First-principles data

Within HSE06, interstitial Pt in 4H-SiC (net spin 1 μB at charge -1 and 0 μB at charge -2) (remark: such energies were too low in their lab check) is found to have a vertical photoionisation energy for electron release from charge state -2 of 0.67 eV and a vertical photoluminescence energy for hole capture at charge -2 of 2.47 eV.
Within DD-r²SCAN, substitutional Os in alpha-Ge (net spin 0 μB at charge 0 and 1 μB at charge -1) (remark: one charge would lose its carrier to a band; such values missed their lab check) is found to have a vertical photoionisation energy for electron release from charge state -1 of 0.05 eV and a vertical photoluminescence energy for hole capture at charge -1 of 0.65 eV.
Sb on Al's site in α-Al2O3 in R-3c (net spin 0 μB at charge 0 and 1 μB at charge -1) was studied in HSE06 (remark: such energies were too low in their lab check), where its vertical photoionisation energy for electron release from charge state -1 equals 3.03 eV and its vertical photoluminescence energy for hole capture at charge -1 equals 5.08 eV.
Within r2SCAN, P on the O site in monoclinic HfO₂ in P2₁/c, monoclinic (on the O site with 3 Hf neighbours at a mean 2.08 Å, net spin 0 μB at charge +7 and 1 μB at charge +6) (remark: it has rearranged away from the named sites; one charge is never the lowest (negative U); an unsure charge correction; the host also self-traps holes; such energies were too low in their lab check) is found to have a vertical valence-band-to-defect transition energy, initial charge +7 of 3.50 eV.
Within HSE06, interstitial Ag in α-quartz SiO2 in P3221 (net spin 0 μB at charge +1 and 1 μB at charge 0) (remark: one charge is never the lowest (negative U); such energies were too low in their lab check) is found to have a vertical photoionisation energy for electron release from charge state 0 of 3.99 eV and a vertical photoluminescence energy for hole capture at charge 0 of 3.83 eV.
Within HSE06, Ga on the Hf site in ordered Hf₀.₅Zr₀.₅O₂ in Pc, monoclinic (net spin 1 μB at charge 0 and 0 μB at charge -1) (remark: the same atoms are lower as another defect; the host also self-traps holes; such energies were too low in their lab check) is found to have a vertical valence-band-to-defect transition energy, initial charge 0 of 2.27 eV.
A pair made of a Ga-on-Zn antisite defect and an O-site vacancy in ZnGaInO₄ in P2/m, monoclinic (with its cations ordered, on the O site with 3 In + 1 Zn neighbours at a mean 2.12 Å, net spin 0 μB at charge +3 and 1 μB at charge +2) was studied in r2SCAN (remark: one charge is never the lowest (negative U); the pair isn't bound at some charges; such energies were too low in their lab check), where its vertical photoionisation energy for electron release from charge state +2 equals 1.24 eV and its vertical photoluminescence energy for hole capture at charge +2 equals 0.55 eV.
Within HSE06, vanadium (V, which isn't a vacancy) on In's site in bixbyite In2O3 in Ia-3 (on the In site with 6 O neighbours at a mean 2.19 Å, net spin 0 μB at charge +2 and 1 μB at charge +1) (remark: such energies were too low in their lab check) is found to have a vertical photoionisation energy for electron release from charge state +1 of 2.06 eV.
O on the N site in beta-Si₃N₄ in P6₃/m, hexagonal (on the N site with 3 Si neighbours at a mean 1.74 Å, net spin 1 μB at charge -2 and 0 μB at charge -3, in a metastable form at charge -3) was studied in r2SCAN (remark: it has rearranged away from the named sites; one charge is never the lowest (negative U); such energies were too low in their lab check), where its vertical photoionisation energy for electron release from charge state -3 equals 1.67 eV and its vertical photoluminescence energy for hole capture at charge -3 equals 3.31 eV.
Within DD-r²SCAN, a pair made of substitutional Ag and interstitial H in c-Si (net spin 1 μB at charge -1 and 0 μB at charge -2) (remark: this level is far from its measurements; such values missed their lab check) is found to have a vertical photoionisation energy for electron release from charge state -2 of 0.12 eV and a vertical photoluminescence energy for hole capture at charge -2 of 1.03 eV.
A pair made of B on the Si site and a Ge-site vacancy in zincblende Si₀.₅Ge₀.₅ in F4̄3m, cubic (an ordered alloy, net spin 0 μB at charge -1 and 1 μB at charge -2) was studied in HSE06 (remark: the same atoms are lower as another defect; the spin is unsure; the pair isn't bound at some charges; such energies were too low in their lab check), where its vertical photoionisation energy for electron release from charge state -2 equals 0.32 eV and its vertical photoluminescence energy for hole capture at charge -2 equals 0.77 eV.